Simulation summary

Experiment gives CaZn(CO3)2 (R-3) a density of 3.445 g/cm³ (minrecordite, calculated from measured cell, X-ray density). r2SCAN gives minrecordite (CaZn(CO3)2) a volumetric mass density of 3.50 g/cm^3, an energy above the convex hull of competing phases of 1 meV/atom and an energy of cohesion of 5.59 eV atom⁻¹.
r2SCAN predicts that SrSi(BO3)2 (I-42d) has a volumetric mass density of 3.24 g/cm^3, an energy above the convex hull of competing phases of 89 meV/atom and an energy of cohesion of 6.48 eV atom⁻¹.
PBE predicts that rhombohedral Co5Si2 (#166) has a volumetric mass density of 7.68 g/cm^3, an energy above the convex hull of competing phases of 94 meV/atom, an energy of cohesion of 5.17 eV atom⁻¹ and a density of states at the Fermi level of 0.89 per eV per atom.
r2SCAN+U predicts that rhombohedral CrWO3 (#148) has a volumetric mass density of 9.26 g/cm^3.